Computed values

| compound | symmetry | system | functional | remark | result | expt. |
|---|---|---|---|---|---|---|
| GeBiGa3Te7 | #156 | under biaxial strain of +0.75% in the (0001) plane | r²SCAN+rVV10 | - | strain perpendicular to the (0001) plane -0.714 % | - |
| Ga4P2AsSb | #111 | - | MACE-MPA-0+D3(BJ) (machine-learned potential) | without LO-TO splitting | ω_max(Γ) 342 cm-1 | - |
| Sn2PbSeTe2 | #156 | - | PBEsol0 | - | calculated E_gap 0.7 eV | - |
| Li2TaNbO6 | Fm-3m | at 5 GPa | r²SCAN | - | calculated direct gap Eg,dir 2.483 eV | - |
| A15 Nb3Al | - | under biaxial strain of +1% in the (110) plane | r²SCAN | - | calculated E_gap 0.0 eV | unstrained Nb3Al (Pm-3n): band gap 0 eV (a metal, no gap) |
| MgPdF4 | #65 | - | MACE-MPA-0 (machine-learned potential) | - | Voigt–Reuss–Hill shear modulus 31.53 GPa; Young's modulus E in the Hill approximation 84.79 GPa | - |
| ScTaGe4 | #22 | uniaxially strained by +0.8% along [100] | PET-OMat-S (machine-learned potential) | - | volume 17 Å3/atom | - |
| In2SSe2 | #156 | at 3 GPa | PBE+D3(BJ) | - | a 3.863 Å; cell parameter along the c axis 8.813 Å; density 6.117 g/cc; mean nearest-neighbour distance 2.640 Å; shortest In–neighbor distance in the first coordination shell 2.533 Å; longest In bond length in the first coordination shell 2.888 Å | - |